{"compound": "C9H14N3O10S3Sm", "space_group": "P-1", "method": "r²SCAN+rVV10", "elastic modulus c11 [GPa]": 40.7, "elastic modulus c12 [GPa]": 22.0, "elastic modulus c13 [GPa]": 15.5, "elastic modulus c22 [GPa]": 49.9, "elastic modulus c23 [GPa]": 15.3, "elastic modulus c33 [GPa]": 38.8}